* Pd8Sn2Bi (C2/m): r2SCAN ⟨d⟩ from the Sn site to its 9 NNs 2.719 Å